Simulation summary

Formula  Space group  Case  Functional  Remark  Highest phonon wavenumber at q = 0 (without LO–TO splitting) [cm⁻¹]
ordered PbS0.375Se0.5Te0.125  No. 160  -  PET-MAD-S 1.6 (machine-learned potential)  without LO-TO splitting  226
ordered Cd0.75Zn0.25Se0.75Te0.25  No. 8  +0.75% strain applied along the [100] axis  Stillinger-Weber (force field)  without LO-TO splitting  297
GaAu6Nb  No. 123  -  PBEsol  without LO-TO splitting  160
AlTiIrNb  No. 216  -  r2SCAN  not the ground state; without LO-TO splitting  312
Ti3GaC  Pm-3m  -  PET-OMat-S (machine-learned potential)  without LO-TO splitting  702
In7Zn2  P-31m  -  r2SCAN  doubtful: it relaxed to a cell whose proportions differ from the given one's by over 8%; without LO-TO splitting  150
Ca3SbBrCl2  No. 123  -  GAM  without LO-TO splitting  230
CuNiIr  No. 107  -  PET-OMat-S (machine-learned potential)  without LO-TO splitting  250
GeBiTe2Se  No. 5  -  BEEF-vdW  without LO-TO splitting  283
ZrMoS4  Pm  -1.5% biaxial strain in the (001) plane  GFN1-xTB (tight binding)  doubtful: it relaxed to a cell whose proportions differ from the given one's by over 8%; without LO-TO splitting  348
Sn2YLa  No. 123  -  HISS  without LO-TO splitting  146
AlGeTe3  No. 162  constrained to the AlSiTe3 lattice  r2SCAN+rVV10  without LO-TO splitting  301
Y2S2Se  Immm  +6.75% shear strain between [010] and [100]  r2SCAN  without LO-TO splitting  310
In2Rh  No. 36  +3% uniaxial deformation along [001], cell otherwise fixed  r2SCAN  without LO-TO splitting  207
NaKInGaF6  F-43m  -  r2SCAN  without LO-TO splitting  539
FeSi2  P4/mmm  -2.4% biaxial strain in the (001) plane  PBEsol  without LO-TO splitting  553